The (0001) surface plane of Sc2O3 (scandium oxide) (R-3c, rhombohedral) (4.7 Å thin film) was studied in revPBE, where its CBM depth below vacuum equals 0.9 eV.

Within HSE06@PBE, an isolated sheet of ordered W0.5Mo0.5Te2 (C2/m, monoclinic) (2 ML) is found to have a CBM depth below vacuum of 3.4 eV.

Within DFT-PBE, the (010) surface of La2OS2 (Pnma) (8.2 Å film) is found to have a CBM depth below vacuum of 2.1 eV.

ordered Sn0.5Ge0.5N(010) surface (Ima2, orthorhombic) (11.5 Å thin film) was studied in HSE06+D3(BJ), where its CBM depth below vacuum equals 3.6 eV.

Within DFT-PBE, hexagonal zinc selenide(10-10) surface (3.5 Å thin film) is found to have a CBM depth below vacuum of 3.0 eV. Experimentally, ZnSe (F-43m) has an electron affinity of 4.09 eV (300 K).

Within HSE06@PBE, the (11-20) surface of LiBSe2 (P3m1) (7.0 Å film) is found to have a CBM depth below vacuum of 3.0 eV.

ordered Sn0.5Ge0.5O2(001) surface (P-421m, tetragonal) (12.2 Å thin film) was studied in DFT-HSE06, where its CBM depth below vacuum equals 5.4 eV.

The (100) surface of ZrO2 (C2/m) (6.3 Å film) was studied in revPBE, where its CBM depth below vacuum equals 3.0 eV. Experimentally, ZrO2 (phase not stated) has an electron affinity of 2.07 eV.

Sc2AlN3(010) surface (C2/c, monoclinic) (13.9 Å thin film) was studied in vdW-DF-cx, where its CBM depth below vacuum equals 3.4 eV.

An isolated sheet of Pt2SeSTe2 was studied in HSE06@PBE (remark: doubtful), where its CBM depth below vacuum equals 4.7 eV.

The (110) surface plane of cubic diamond (carbon) (7.5 Å thick hydrogen-passivated film) was studied in DFT (LDA), where its CBM depth below vacuum equals 0.6 eV.

ordered PbSe0.8Te0.2(100) surface (C2/m, monoclinic) (6.3 Å thin film) was studied in DFT-PBE, where its CBM depth below vacuum equals 4.0 eV.

Within r2SCAN+D3(BJ), the (100) surface of BaLi2GeS4 (I-42m) (16.7 Å film) is found to have a CBM depth below vacuum of 3.8 eV.

LiAgCl2(110) surface (P4/mmm, tetragonal) (10.7 Å thin film) was studied in RPBE, where its CBM depth below vacuum equals 3.3 eV.

An isolated sheet of HfSe2 (hafnium diselenide) (biaxial strain ε_∥ = +1%) was studied in DFT-PBE, where its CBM depth below vacuum equals 4.9 eV.

Within DFT-PBEsol, NaMgAs(100) surface (P4/nmm, tetragonal) (10.9 Å thin film) is found to have a CBM depth below vacuum of 3.5 eV.

An isolated sheet of Janus SnSSe (P3m1, trigonal) (4 ML) was studied in PBE+D3(BJ) (remark: doubtful), where its CBM depth below vacuum equals 5.0 eV.

A slab model of the (001) surface of ordered Hf0.5Zr0.5O2 (~8 Å slab cut parallel to {101} of the tetragonal parent structure, with S occupying the outermost O sites) was studied in RPBE, where its CBM depth below vacuum equals 4.7 eV.

Ti substituting for Sb (6-fold site) in a sheet of Bi2Sb2S3Te3 (1 in 4) was studied in HSE03 (remark: doubtful), where its CBM depth below vacuum equals 4.8 eV.

Within RPBE, Li2AuAlAs2(11-20) surface (R3m, rhombohedral) (4.3 Å thin film) is found to have a CBM depth below vacuum of 2.5 eV.

The (10-10) surface of PtTe2 (P-3m1) (3.5 Å film) was studied in DFT (LDA), where its CBM depth below vacuum equals 4.5 eV.

wurtzite magnesium selenide(11-20) surface (P63mc, hexagonal) (8.4 Å thin film) was studied in DFT-PBEsol, where its CBM depth below vacuum equals 3.5 eV.

CsGaS2-mC16(001) surface (8.3 Å thin film) was studied in HSE06@PBE, where its CBM depth below vacuum equals 2.3 eV.

Within DFT-PBE, tetragonal γ-lithium aluminate(001) surface (11.0 Å thin film) is found to have a CBM depth below vacuum of 2.4 eV.

Within DFT-PBEsol, the (100) surface of Li2CaSiO4 (I-42m) (5.0 Å film) is found to have a CBM depth below vacuum of 3.1 eV.

The (11-20) surface of AgCuBr2 (P3m1) (4.2 Å film) was studied in DFT (LDA), where its CBM depth below vacuum equals 3.7 eV.

Within PBE+D3, ordered Cd0.5Zn0.5Te(11-20) surface (P3m1, trigonal) (9.0 Å thin film) is found to have a CBM depth below vacuum of 3.6 eV.

Within DFT-PBEsol, In4GaP3Sb2(11-20) surface (R3m, rhombohedral) (6.4 Å thin film) is found to have a CBM depth below vacuum of 4.6 eV.

2H-aluminum phosphide(10-10) surface (6.7 Å thin film) was studied in AM05, where its CBM depth below vacuum equals 3.8 eV.

Within DFT (LDA), 2H-Si0.5Ge0.5(10-10) surface (6.8 Å thick hydrogen-passivated film) is found to have a CBM depth below vacuum of 3.6 eV.

A sheet of BiSbS2Te was studied in WC, where its CBM depth below vacuum equals 4.9 eV.

The (110) surface plane of BN (boron nitride) (F-43m, cubic) (5.1 Å thin film) was studied in DFT (LDA), where its CBM depth below vacuum equals 4.3 eV. As measured, BN (cubic, F-43m) has an electron affinity of -0.3 eV.